First-principles data

Calculations on a H–C defect pair (H$_{\mathrm{i}}$–C$_{\mathrm{N}}$) in h-boron nitride (P6$_3$/mmc) (at the measured lattice, charge -1, spin 1/2, about C3v symmetry, nucleus: B with 3 N at 1.48 Å and 1 H at 1.55 Å, 1.55 Å from the atom with the most spin) with PBEsol on HSE06 geometries (remark: this charge is never the stable one) yield an isotropic ¹¹B hyperfine coupling a of 55.9 MHz, an axial ¹¹B hyperfine coupling b (A∥ = a + 2b) of 18.6 MHz, a quadrupole coupling eQVzz/h of ¹¹B of 1.35 MHz and a net spin on the atom (in its Voronoi cell) of 0.162 electrons.